Calculated properties

gaseous MoCl5(thf)⁻, triplet, anion of: pentachloro(tetrahydrofuran)molybdenum | ωB97X-D3(BJ) | length of the shortest bond between central Mo and ligand Cl 2.267 angstrom | center-to-ligand d_max(Mo–Cl) 2.393 angstrom | Mo–O interatomic distance 2.194 angstrom | narrowest Cl–Mo–Cl angle 89 deg | largest Cl–Mo–Cl bond angle 175 deg | smallest Cl–Mo–O valence angle 82 deg